Computed values

compound & symmetry & system & experiment & theory & result \\
\hline
hexagonal lanthana & No. 164 & uniaxial strain ∥ [11$\bar{2}$0]: +1.5% & unstrained La2O3 (P-3m1): electronic permittivity = 4 (from refractive index squared), refractive index = 2.03 (at 589 nm, only one index listed) & DFT-PBEsol & lowest zone-centre optic mode frequency (negative when imaginary) 103.2 cm⁻¹; mean clamped-ion dielectric constant 4.890; zero-frequency electronic refractive index (directional average) 2.211 \\
ordered In$_{0.2}$Ga$_{0.8}$P$_{0.2}$Sb$_{0.8}$ & No. 82 & - & - & PET-MAD-S 1.6 (machine-learned potential) & lowest zone-centre optic mode frequency (negative when imaginary) 63.14 cm⁻¹ \\
RuCoNiAl3 & P4mm & -2% biaxial strain in the (110) plane & - & DFT (r2SCAN) & lowest zone-centre optic mode frequency (negative when imaginary) 140.6 cm⁻¹ \\
KZnSb & No. 129 & - & - & DFT (LDA) & lowest zone-centre optic mode frequency (negative when imaginary) 30.67 cm⁻¹ \\
Sc$_{2}$ZnGeN$_{4}$ & No. 82 & - & - & DFT (r2SCAN) & lowest zone-centre optic mode frequency (negative when imaginary) 176.9 cm⁻¹ \\
BaBi2ZrO6 & R-3 & at 1.5 GPa & - & DFT (r2SCAN) & lowest zone-centre optic mode frequency (negative when imaginary) 53.50 cm⁻¹; mean clamped-ion dielectric constant 4.719; zero-frequency electronic refractive index (directional average) 2.172; refractive index difference n$_{e}$ − n$_{o}$ -0.039 \\
B-V2O5 & C2/c & +3% biaxial strain in the (010) plane & unstrained V2O5 (Pmmn): electronic permittivity = 4, refractive index = 2.42 & DFT (r2SCAN) & lowest zone-centre optic mode frequency (negative when imaginary) 67.85 cm⁻¹; mean clamped-ion dielectric constant 7.619; zero-frequency electronic refractive index (directional average) 2.760 \\
Hf$_{2}$TaCN & No. 160 & - & - & DFT-PBEsol & lowest zone-centre optic mode frequency (negative when imaginary) 88.00 cm⁻¹; phonon-limited in-plane resistivity ρ$_{ab}$ at room temperature 37.26 μΩ-cm; c-axis resistivity due to electron-phonon scattering at room temperature 23.82 μΩ-cm; electron-phonon coupling strength λ 0.282; electronic mean free path ℓ at room temperature 8.544 nm \\
ordered Sc$_{0.5}$Al$_{0.5}$N & No. 160 & uniaxial strain ∥ [0001]: +2% & - & DFT-PBEsol & lowest zone-centre optic mode frequency (negative when imaginary) 157.9 cm⁻¹; lattice thermal conductivity (κ$_{xx}$ + κ$_{yy}$ + κ$_{zz}$)/3 at room temperature 75.06 W/m·K; lattice contribution to the thermal conductivity normal to the c axis at room temperature 89.29 W/m·K; lattice thermal conductivity κ$_{L}$ along c at room temperature 46.60 W/m·K; direction-averaged lattice contribution to the thermal conductivity at room temperature with every element isotopically pure 75.11 W/m·K \\
ordered Ge$_{0.25}$Si$_{0.75}$ & No. 10 & biaxial ε$_{∥}$ = -0.5%, (010) plane & - & GFN1-xTB (tight binding) & lowest zone-centre optic mode frequency (negative when imaginary) 66.68 cm⁻¹ \\
Zr2S & P63/mmc & - & - & PET-OMat-S (machine-learned potential) & lowest zone-centre optic mode frequency (negative when imaginary) 89.70 cm⁻¹ \\
BiSbSeTe2 & R-3m & - & - & rVV10 & lowest zone-centre optic mode frequency (negative when imaginary) 17.36 cm⁻¹ \\